First-principles data

| compound | symmetry | method | magnetic moment per atom [μB/atom] |
|---|---|---|---|
| Cu6Zn5Ge | P2/m | r²SCAN+rVV10 | 0.00 |
| LiBa4CuO4(CO3)2 | I-42m | hybrid DFT (HSE06) | 0.00 |